First-principles data

Within LDA+SOC, Mn3 Ni7 Pd1 Pt1 (Pmmm) (pressurized to 3 GPa) is found to have a mean density of states in a window of roughly ±0.4 eV centred on E_F of 1.198 states/eV per atom, a max. atomic spin moment m_s of 3.038 μB and a maximum on-site orbital magnetic moment (absolute value) of 0.033 μB. Al4 Pt2 W1 (R3̄m) was studied in hybrid DFT (HSE06), where its mean density of states in a window of roughly ±0.4 eV centred on E_F equals 0.480 states/eV per atom.